{"compound": "MgO (magnesia)", "system": "interstitial Au diffusion, path: the lowest for long-range travel, charge -1", "method": "hybrid DFT (HSE06)", "remark": "a rival form or path lies close; not checked against measurements", "migration volume ΔVm = ∂Em/∂P [Å^3]": 1.3, "strain derivative of the migration barrier for biaxial strain in the (001) plane (tensile positive), minimum over orientations [meV/%]": -306, "dE_m/dε for in-plane biaxial strain, (001) plane (ε > 0 in tension, max. over orientations) [meV/%]": 152, "minimum strain derivative of the migration barrier over orientations, uniaxial stress along [110] (tensile strain positive) [meV/%]": -189, "(∂Em/∂ε)_max over orientations, uniaxial stress along [110], tension positive [meV/%]": 78}
{"compound": "zinc-blende GaP", "space_group": "F-43m", "system": "Sb migration by the interstitial mechanism, path: the lowest for long-range travel, charge -1", "method": "DFT-PBEsol", "remark": "a rival form or path lies close; not checked against measurements", "migration volume ΔVm = ∂Em/∂P [Å^3]": -2.3, "strain derivative of the migration barrier for biaxial strain in the (001) plane (tensile positive), minimum over orientations [meV/%]": -45, "dE_m/dε for in-plane biaxial strain, (001) plane (ε > 0 in tension, max. over orientations) [meV/%]": 131, "minimum strain derivative of the migration barrier over orientations, uniaxial stress along [110] (tensile strain positive) [meV/%]": -22, "(∂Em/∂ε)_max over orientations, uniaxial stress along [110], tension positive [meV/%]": 128}
{"compound": "zircon (ZrSiO₄)", "system": "interstitial C diffusion, path: the lowest for long-range travel along one line, charge -2", "method": "hybrid DFT (HSE06)", "remark": "a rival form or path lies close; not checked against measurements", "migration volume ΔVm = ∂Em/∂P [Å^3]": -8.9, "dE_m/dε for in-plane biaxial strain, (001) plane (ε > 0 in tension) [meV/%]": 268, "minimum strain derivative of the migration barrier over orientations, uniaxial stress along [100] (tensile strain positive) [meV/%]": 65, "(∂Em/∂ε)_max over orientations, uniaxial stress along [100], tension positive [meV/%]": 191}
{"compound": "BN", "space_group": "F-43m", "system": "Mn migration by the interstitial mechanism, path: the lowest for long-range travel, charge +2", "method": "DFT (r2SCAN)", "remark": "a change of spin could lower the barrier; a rival form or path lies close; not checked against measurements", "migration volume ΔVm = ∂Em/∂P [Å^3]": 1.7, "strain derivative of the migration barrier for biaxial strain in the (001) plane (tensile positive), minimum over orientations [meV/%]": -89, "dE_m/dε for in-plane biaxial strain, (001) plane (ε > 0 in tension, max. over orientations) [meV/%]": -16, "minimum strain derivative of the migration barrier over orientations, uniaxial stress along [110] (tensile strain positive) [meV/%]": -180, "(∂Em/∂ε)_max over orientations, uniaxial stress along [110], tension positive [meV/%]": 164}
{"compound": "rhombohedral LaAlO3", "space_group": "R-3c", "system": "Ga migration by the interstitial mechanism, path: the lowest for long-range travel along one line, charge +3", "method": "hybrid DFT (HSE06)", "remark": "rough, as the host's stress is far from linear; a rival form or path lies close; not checked against measurements", "migration volume ΔVm = ∂Em/∂P [Å^3]": 5.6, "dE_m/dε for in-plane biaxial strain, (001) plane (ε > 0 in tension) [meV/%]": -258, "minimum strain derivative of the migration barrier over orientations, uniaxial stress along [100] (tensile strain positive) [meV/%]": -302, "(∂Em/∂ε)_max over orientations, uniaxial stress along [100], tension positive [meV/%]": 122}